Simulation summary

Task: estimate the HSE result for AgRbK2OI2 (I4mm) (remark: doubtful).
Answer: reciprocal of the direction-averaged inverse hole effective mass 3.123 m_0

Task: estimate the HSE result for BiLaRb$_{2}$Te$_{3}$S (Pm) (remark: doubtful).
Answer: reciprocal of the direction-averaged inverse hole effective mass 0.930 m_0